Simulation summary

Calculations on Ti5W (P-62m, No. 189) with r2SCAN meta-GGA yield a total spin magnetization with SOC of 0.80 μB per formula unit.